Simulation summary

We ran r2SCAN+rVV10 on B$_{2}$H$_{6}$ on an initially clean, non-crystalline InGaZnO$_{4}$ surface (molecular adsorption, coverage 0.86 nm⁻²) (remark: one small patch, and a learned potential made the glass; at best metastable, as a reacted form is lower in r2SCAN+rVV10) and found that its shortest adsorbate–surface H–Zn distance is 1.87 angstrom and its maximum change in B–H bond length upon adsorption is 0.053 angstrom.